First-principles data

1. diamond cubic Si [Fd-3m, cubic], Co_i defect, spin state with total moment 2 μB for defect charge +1 and 1 μB for defect charge 0: HISS (remark: the spin is unsure; a lower electronic state was found; one charge would lose its carrier to a band; such values missed their lab check) PL FWHM (0 K, hole capture, initial charge 0) 0.19 eV
2. monoclinic HfO2 [P2_1/c, monoclinic], Rh_Hf defect, overall spin moment 1 μB when the defect charge is -2, 0 μB when it is -3, metastable arrangement when it is -2: hybrid DFT (HSE06) (remark: such values missed their lab check) FWHM at 0 K of the luminescence from electron capture by a centre of charge -2 0.47 eV